Crystal	Space group	Functional	Result
lithium stannate (Li₂SnO₃)	No. 12	r2SCAN+rVV10	magnetic moment 0.00 μB per atom
K₄BeSb₂	No. 166	r²SCAN	volume 40.6 Å³ per atom
CaYbTe₂	No. 62	PBE	density 6.01 g/cm³; energy above competing phases 21 meV/atom; cohesive energy 3.68 eV/atom; states at Fermi level 0.23 per eV per atom
Ta2CoRu	Fm-3m	r²SCAN	magnetic moment 0.56 μB per atom
Y₃NiPd₂Tl₃	No. 174	r²SCAN	formation energy -0.60 eV per atom
TlAgTe	P63/mmc	PBE	density 7.76 g/cm³; energy above competing phases -14 meV/atom; cohesive energy 2.53 eV/atom; states at Fermi level 0.00 per eV per atom
CoMoO(PO₄)	No. 58	r2SCAN+U	density 4.30 g/cm³; energy above competing phases 35 meV/atom
Rb2TcOF4	Cmcm	r²SCAN	largest atomic moment 1.39 μB; magnetisation 0.00 T
Cs₄AgHgO₄	No. 65	r²SCAN	density 5.43 g/cm³; energy above competing phases 49 meV/atom; cohesive energy 2.76 eV/atom; states at Fermi level 0.34 per eV per atom
CrTaV₂O₆	No. 146	r2SCAN+U	density 6.69 g/cm³; energy above competing phases 14 meV/atom
beryllium ferrite (BeFe₂O₄)	No. 62	r2SCAN+U	density 4.64 g/cm³; energy above competing phases 29 meV/atom
LiMn6Ge4Si2	P6/mmm	PBE	magnetic moment 0.94 μB per atom
Ba4CdZnP4	I222	r2SCAN+rVV10	formation energy -1.07 eV per atom
K₃ZrBBr₁₀	No. 161	r²SCAN	volume 36.9 Å³ per atom
SiHTe	No. 148	r²SCAN	magnetic moment 0.00 μB per atom
tribasic sodium phosphate (Na₃PO₄)	No. 31	r²SCAN	calculated least direct gap 4.64 eV
hafnium oxysulfide (HfOS)	No. 129	HSE06	calculated band gap 1.99 eV
Li11Ni2N5	P1	r²SCAN	calculated band gap 1.25 eV
NaMnCd₃P₃	No. 160	r2SCAN+rVV10	energy above competing phases 39 meV/atom
Zn₃Sn₂ON₄	No. 36	r²SCAN	density 6.36 g/cm³; energy above competing phases 36 meV/atom; cohesive energy 3.66 eV/atom; states at Fermi level 0.02 per eV per atom
MgBeI₄	No. 88	r²SCAN	volume 38.0 Å³ per atom
BaCuO₂I	No. 63	HSE06	calculated band gap 1.46 eV
BaMgHgAs₂	No. 62	r2SCAN+rVV10	formation energy -0.83 eV per atom
dicalcium ruthenate (Ca₂RuO₄)	No. 64	PBEsol+DMFT at 600 K, paramagnetic	mass enhancement by DMFT 2.8; electronic heat capacity coefficient γ by DMFT, per formula unit 46.8 mJ/(mol K²); largest instantaneous local moment along one axis by DMFT 1.85 μB; paramagnet's largest lasting local moment along one axis by DMFT 1.2 μB; paramagnet's gap by DMFT 0.0 eV